{"formula": "C12H12CdCl2N2O2", "sg": "P-1", "xc": "r2SCAN+rVV10", "formation energy per atom [eV per atom]": -0.3}
{"formula": "manganese tetrafluoride", "sg": "C2/c", "xc": "r2SCAN+U+rVV10", "average partial charge on manganese by Bader partitioning [e]": 2.26, "average partial charge on fluorine by Bader partitioning [e]": -0.57}